First-principles data

Al5WCo4 (space group P4/mmm) was studied in vdW-DF3-opt1, where its volume equals 12.0 Å³ per atom.